compound	system	method	remark	result
reaction Al(CH<sub>3</sub>)<sub>3</sub>Cl* + ScCl<sub>2</sub>* → Al(CH<sub>3</sub>)<sub>2</sub>Cl* + Sc(CH<sub>3</sub>)Cl<sub>2</sub>* on the Al/Sc-terminated Al<sub>3</sub>Sc(111) surface	-	rev-vdW-DF2	this method missed its lab check; an adsorbate has partly split; the saddle is only one stage's, and another may be higher; DFT didn't follow the whole path	ΔE‡ from the separately adsorbed reactants 0.18 eV
elementary step CH<sub>2</sub>* + O* → CH* + OH* on Ni(111)	-	RPBE//rev-vdW-DF2	-	ΔE‡ from the separately adsorbed reactants 1.20 eV
reaction iPr-amd* + O* → CH3CH(CH3)NC(CH3)NC(CH3)CH3* + OH* on Cu(111)	iPr-amd: N,N'-diisopropylacetamidinate	RPBE//rev-vdW-DF2	-	ΔE‡ from the separately adsorbed reactants 0.94 eV
reaction Ru(EtCp)2* + H* → Ru(EtCp)* + EtCpH* on Ru/Si-terminated CsCl-type RuSi(110)	EtCpH: 1-ethylcyclopentadiene	RPBE//rev-vdW-DF2	the path may rise further; only an estimate, as no saddle converged	ΔE‡ from the separately adsorbed reactants 0.36 eV
HI* + Br* → HBr* + I* over Mo(110) at an Br precoverage of 6.2 per nm²	simulation cell of 1.12 nm² in the surface plane	r2SCAN+rVV10//rev-vdW-DF2	the same calculation in rev-vdW-DF2 missed its lab check on clean surfaces' barriers; the layer rearranges into a higher form than its reference, and a lower one may exist; the path may rise further; only an estimate, as no saddle converged	ΔE‡ from the separately adsorbed reactants 0.98 eV; reverse E<sub>a</sub> relative to isolated adsorbed products 0.97 eV
TaCl<sub>5</sub>* + H* -> TaCl<sub>4</sub>* + HCl* step on the Si-terminated TaSi<sub>2</sub>(10-12) slab	-	RPBE//rev-vdW-DF2	-	ΔE‡ from the separately adsorbed reactants 1.66 eV
the reaction Rh(EtCp)(cod)* + O* → Rh(cyclo[C(CHCH3)CHCHCHCH])(cod)* + OH* on Rh(111)	cod: 1,5-cyclooctadiene	RPBE//rev-vdW-DF2	the barrier may be too low, as DFT didn't follow the whole path	ΔE‡ from the separately adsorbed reactants 1.14 eV
reaction Ti(CH3CH(CH3)O)* + H* → Ti* + CH3CH(CH3)OH* on Al-terminated γ-TiAl(110)	-	RPBE//rev-vdW-DF2	the saddle is only one stage's, and another may be higher; DFT didn't follow the whole path	ΔE‡ from the separately adsorbed reactants 1.88 eV
reaction Cu(hfac)* + H* → Cu* + Hhfac* on Al-terminated θ-CuAl2(001)	Hhfac: hexafluoroacetylacetone (enol), hfac: hexafluoroacetylacetonate	optB88-vdW//rev-vdW-DF2	the same calculation in rev-vdW-DF2 missed its lab check; a lower path, on which other bonds change too, may exist	ΔE‡ from the separately adsorbed reactants 1.66 eV
reaction NH<sub>2</sub>* + O* → NH* + OH* on the Co/Si-terminated CoSi<sub>2</sub>(110) surface	-	optB88-vdW//rev-vdW-DF2	the same calculation in rev-vdW-DF2 missed its lab check	ΔE‡ from the separately adsorbed reactants 0.70 eV
the reaction Co(tmeda)(C2H5)Cl* + H* → Co(tmeda)Cl* + C2H6* on Al/Co-terminated CoAl(110)	tmeda: tetramethylethylenediamine	RPBE//rev-vdW-DF2	the program warned about an electronic state	ΔE‡ from the separately adsorbed reactants 1.14 eV
reaction RuCp2* + O* → Ru(cyclo[CCHCHCHCH])(Cp)* + OH* on Ru(0001) precovered with 10.1 O per nm²	simulation cell of 1.59 nm² in the surface plane	optB88-vdW//rev-vdW-DF2	the same calculation in rev-vdW-DF2 missed its lab check on clean surfaces' barriers; includes a transfer of charge that depends on the cell, and is probably overstated	ΔE‡ from the separately adsorbed reactants 1.22 eV
the reaction CCH2CH2CH(O)CHC* + O* → CCHCH2CH(O)CHC* + OH* on W(110)	-	r2SCAN+rVV10//rev-vdW-DF2	the same calculation in rev-vdW-DF2 missed its lab check	ΔE‡ from the separately adsorbed reactants 1.60 eV
the reaction CH2* + O* → CH* + OH* on Ir(111)	-	rev-vdW-DF2	this method missed its lab check	ΔE‡ from the separately adsorbed reactants 1.30 eV
Si* + MoF<sub>5</sub>* → SiF* + MoF<sub>4</sub>* on Si-terminated Mo<sub>3</sub>Si(110)	-	RPBE//rev-vdW-DF2	the path may rise further; only an estimate, as no saddle converged	ΔE‡ from the separately adsorbed reactants 0.84 eV
the reaction SiCl* + H* → HCl* + Si* on Si-terminated PtSi(011) (axes b < a < c)	-	RPBE//rev-vdW-DF2	-	ΔE‡ from the separately adsorbed reactants 1.91 eV
Ti(CH<sub>3</sub>)Br<sub>3</sub>* + H* -> TiBr<sub>3</sub>* + CH<sub>4</sub>* step on the Al-terminated Al<sub>3</sub>Ti(110) slab	-	r2SCAN+rVV10//rev-vdW-DF2	the same calculation in rev-vdW-DF2 missed its lab check	ΔE‡ from the separately adsorbed reactants 0.97 eV
the reaction NH3* + O* → NH2* + OH* on Ni/Si-terminated NiSi(010) (axes b < a < c)	-	RPBE//rev-vdW-DF2	-	ΔE‡ from the separately adsorbed reactants 0.49 eV
the reaction Mo(NH2)Cl4* + H* → Mo(NH2)Cl3* + HCl* on Mo/N-terminated β-Mo2N(001)	-	r2SCAN+rVV10//rev-vdW-DF2	the same calculation in rev-vdW-DF2 missed its lab check; may include the slab's own magnetism; only an estimate, as no saddle converged	ΔE‡ from the separately adsorbed reactants 1.99 eV
the reaction CH3CH(CH)NC(CH3)NCH(CH)CH3* + O* → CH3CH(C)NC(CH3)NCH(CH)CH3* + OH* on Co(0001)	-	RPBE//rev-vdW-DF2	-	ΔE‡ from the separately adsorbed reactants 1.30 eV
surface step MoBr<sub>4</sub>* + Si* ⟶ MoBr<sub>3</sub>* + SiBr* on tetragonal MoSi<sub>2</sub>(112) terminated by Si	-	optB88-vdW//rev-vdW-DF2	the same calculation in rev-vdW-DF2 missed its lab check; a lower path, on which other bonds change too, may exist	ΔE‡ from the separately adsorbed reactants 0.88 eV
NH* + O* → OH* + N* on RhAl (110), mixed Al–Rh terminated surface	-	rev-vdW-DF2	this method missed its lab check	ΔE‡ from the separately adsorbed reactants 2.03 eV
the reaction TiCpCl3* + Si* → TiCpCl2* + SiCl* on Si-terminated C54-TiSi2(111)	-	r2SCAN+rVV10//rev-vdW-DF2	the same calculation in rev-vdW-DF2 missed its lab check; the surface itself rearranges; the barrier may be too low, as DFT didn't follow the whole path; DFT didn't follow the whole path; the saddle is mainly another motion than the bond's breaking	ΔE‡ from the separately adsorbed reactants 0.41 eV
reaction MoF* + H* → Mo* + HF* on Si-terminated Mo<sub>5</sub>Si<sub>3</sub>(110)	-	r2SCAN+rVV10//rev-vdW-DF2	the same calculation in rev-vdW-DF2 missed its lab check; the saddle is only one stage's, and another may be higher; DFT didn't follow the whole path; the saddle is mainly another motion than the bond's breaking; the top lies below the separated reactants or products	ΔE‡ from the separately adsorbed reactants 2.48 eV